Computed values

Ti3Rh3Ni2B (P-62m) was studied in MACE-MPA-0 (machine-learned potential), where its GH equals 72.79 GPa, its isotropic Young's modulus in the Voigt–Reuss–Hill (VRH) scheme equals 194.6 GPa, its elastic constant C11 equals 310.4 GPa, its elastic constant C12 equals 161.8 GPa, its elastic constant C13 equals 136.2 GPa and its elastic constant C33 equals 299.4 GPa.